DFT results

Compound & Space group & Case & experiment & Method & Remark & Result \\
\hline
dithionitronium hexafluoroarsenate & C2/m & - & (NS2)(AsF6) (phase not stated): formation enthalpy -1413.8 kJ/mol (298 K, fluorine reaction calorimetry) & r2SCAN+rVV10 & - & formation energy per atom -1.56 eV atom⁻¹ \\
CuInSi$_{2}$P$_{4}$(110) surface & I$\bar{4}$ & - & - & r2SCAN meta-GGA & - & surface formation energy 1.11 J/m2 \\
Rb$_{2}$Sr$_{2}$Ca$_{5}$ & P4/nmm & - & - & HSE06 hybrid DFT & - & calculated electronic band gap 0.00 eV \\
Ba$_{2}$ZnTeO$_{6}$(111) surface & Fm$\bar{3}$m & against: water & - & band alignment (HSE06, as a correction to r2SCAN+rVV10) & about 0.9 eV less on a face of like energy & HSE06 limiting driving force for water splitting at pH 7 on the most stable surface 0.52 eV \\